hexagonal VB₂(10-12)/β-Li₃Sb(110), lattice match 2 | r²SCAN+rVV10 with HSE06 band edges (remark: this method failed a lab check: a barrier's change between two metals on one substrate) | ΦBn 0.364 eV | ΦBp 0.664 eV
Dy on Ga2AsP(001) | DFT-r2SCAN | specific interface energy γi -3.53 J m⁻²
tetragonal Cs₃NaGe₉ (space group P4) | DFT-r2SCAN | heat of formation -0.11 eV atom⁻¹
L12-ordered CuAu₃(111) deposited on hexagonal WSe₂(0001) | r²SCAN+rVV10 | d_min (film–substrate) 2.94 Å | dipole potential step across the interface 0.782 eV
chalcopyrite CuInTe₂(110) deposited on cubic Mg₂Si(110) | r²SCAN+rVV10 | work of separation per unit area 1.35 J m⁻² | d_min (film–substrate) 2.34 Å | dipole potential step across the interface 0.482 eV
WC-type tantalum monocarbide (space group P-6m2) | DFT-r2SCAN (remark: the magnetic order is undecided) | magnetization M 0.00 μB/atom
InAlN2 (space group Pna21) | DFT-r2SCAN | rigidity modulus 90 GPa | Young's modulus 230 GPa
TiSi₂ on top of AlP(001) | DFT-r2SCAN | specific interface energy γi 1.36 J m⁻²
orthorhombic Sn₇GeO₁₆ (space group Immm) | DFT-r2SCAN | theoretical density 6.84 g/cm^3 | formation energy ΔEcp relative to the most competing phases 20 meV per atom | crystal binding energy relative to isolated atoms 4.85 eV atom⁻¹
interface of LaₓY₁₋ₓScO₃ (x = 0.5) with SrₓPb₁₋ₓHfO₃ (x = 0.5) on a (001) Sr₀.₅Pb₀.₅HfO₃ substrate | a dielectric-dependent hybrid + SOC | valence-band edge of La₀.₅Y₀.₅ScO₃ above that of Sr₀.₅Pb₀.₅HfO₃ -0.634 eV | calculated band gap Eg of La₀.₅Y₀.₅ScO₃ 6.06 eV | calculated band gap Eg of Sr₀.₅Pb₀.₅HfO₃ 4.27 eV
(102)-oriented tetragonal Na₃CuTa₂Sb₂O₁₂ surface (space group P4₂/n) | DFT-r2SCAN (remark: may be polar) | surface energy σ 1.13 J m⁻²
hexagonal Si₃N₄(10-10) deposited on cubic BAs(110) | r²SCAN+rVV10 | work of separation per unit area 1.49 J m⁻² | d_min (film–substrate) 1.42 Å | dipole potential step across the interface 0.143 eV
P-3m1 MgBr2(0001) on F-43m BAs(110) | r²SCAN+rVV10 | work of separation per unit area 0.208 J m⁻² | d_min (film–substrate) 3.69 Å | dipole potential step across the interface -0.125 eV
Fm-3m Au(100) on Pnma PbBr2(100), fit 3 | r²SCAN+rVV10 with HSE06 band edges (remark: this method failed a lab check: a barrier's change between two metals on one substrate) | ΦBn 0.742 eV | ΦBp 2.77 eV
tetragonal MgF₂(100)/orthorhombic GeF₂(011) stack, lattice match 2 | r²SCAN+rVV10 with HSE06 band edges | valence-band edge of MgF₂ above that of GeF₂ -3.45 eV | conduction-band edge of MgF₂ above that of GeF₂ 1.04 eV
ZnInNS (space group Pca21), carriers: electrons | DFT-HSE06 | HSE06 minimum same-k energy spacing from the lowest conduction band to the next near the conduction band minimum (up to 5 eV) 2.26 eV